{"compound": "rhombohedral Hf₄TiCN₄", "space_group": "No. 160", "system": "uniaxially strained by +1.5% along [112̄0]", "method": "SevenNet-l3i5 (machine-learned potential)", "ΔE vs. the undeformed cell [meV atom⁻¹]": 2.398, "uniaxial normal stress (compression negative) [GPa]": 4.474}
{"compound": "monoclinic CoFe", "space_group": "No. 8", "system": "uniaxially strained by +2.4% along [100]", "method": "MEAM (force field)", "ΔE vs. the undeformed cell [meV atom⁻¹]": 2.211, "uniaxial normal stress (compression negative) [GPa]": 2.401}
{"compound": "C (carbon)", "system": "sheet, uniaxial Δa/a0 = +3%, with a the shortest lattice vector", "method": "LCBOP (force field)", "ΔE vs. the undeformed cell [meV atom⁻¹]": 21.48, "uniaxial stress (tension positive) [N/m]": 8.501}
{"compound": "titania(B)", "space_group": "No. 12", "system": "uniaxially strained by +0.75% along [010]", "method": "DFT-PBEsol", "ΔE vs. the undeformed cell [meV atom⁻¹]": 0.462, "uniaxial normal stress (compression negative) [GPa]": 1.835}
{"compound": "tetragonal Ba₂CaWS₆", "space_group": "No. 87", "system": "biaxial ε∥ = +1%, (100) plane", "method": "DFT-PBEsol", "ΔE vs. the undeformed cell [meV atom⁻¹]": 1.281, "direction-averaged in-plane stress σip (positive for tension) [GPa]": 0.918}
{"compound": "orthorhombic MnFeNi₂", "space_group": "No. 47", "system": "biaxial ε∥ = -0.75%, (010) plane", "method": "MACE-MPA-0 (machine-learned potential)", "ΔE vs. the undeformed cell [meV atom⁻¹]": 0.893, "direction-averaged in-plane stress σip (positive for tension) [GPa]": -1.684}
{"compound": "trigonal Ga₆N₃P₂As", "space_group": "No. 156", "system": "biaxial ε∥ = -1.2%, (0001) plane", "method": "PET-OMat-S (machine-learned potential)", "ΔE vs. the undeformed cell [meV atom⁻¹]": 2.758, "direction-averaged in-plane stress σip (positive for tension) [GPa]": -2.284}
{"compound": "rhombohedral MgSO", "space_group": "No. 160", "system": "biaxial ε∥ = +0.8%, (0001) plane", "method": "DFT-PBEsol", "ΔE vs. the undeformed cell [meV atom⁻¹]": 0.731, "direction-averaged in-plane stress σip (positive for tension) [GPa]": 1.173}
{"compound": "cubic GeSi₇", "space_group": "No. 215", "system": "biaxial ε∥ = -3.6%, (001) plane", "method": "GFN1-xTB (tight binding)", "ΔE vs. the undeformed cell [meV atom⁻¹]": 25.16, "direction-averaged in-plane stress σip (positive for tension) [GPa]": -5.221}
{"compound": "MgZn3O4", "space_group": "Amm2", "system": "+2.25% uniaxial strain along [001]", "method": "DFT (LDA)", "ΔE vs. the undeformed cell [meV atom⁻¹]": 2.145, "uniaxial normal stress (compression negative) [GPa]": 2.578}
{"compound": "PbSn4Te5", "space_group": "I4/mmm", "system": "+3% uniaxial strain along [100], other dimensions held", "method": "DFT-PBEsol", "ΔE vs. the undeformed cell [meV atom⁻¹]": 7.109, "uniaxial normal stress (compression negative) [GPa]": 2.352}
{"compound": "monoclinic MnSeTe", "space_group": "No. 14", "system": "uniaxially strained by +2.4% along [001]", "method": "DFT-PBEsol", "remark": "doubtful", "ΔE vs. the undeformed cell [meV atom⁻¹]": 4.711}